Simulation summary

wet-etch step in which H$_{2}$O$_{2}$ cleaves the Ga-N bond of GaF$_{2}$(H$_{2}$O)-NHGa(OH)$_{2}$(H$_{2}$O), a cluster representing GaN, in water without breaking its own O-O bond, 3 further explicit waters, etchant at 1 mol/L, an alternative to the lowest path found, a path on which the metal first binds the new group by r2SCAN-D4/SMD//B3LYP-D4 (remark: this method missed its lab check; the metal has fewer neighbors than in many solids, so may react far more easily than its film; the metal may hold too few waters; ωB97M-V's barriers on metals are below measured ones; forms with a further bridge, which can be much lower, were left out) -> Gibbs free energy of activation ΔG‡ at 25 °C for the greatest climb from the reactants or any previously reached minimum 67.1 kJ mol⁻¹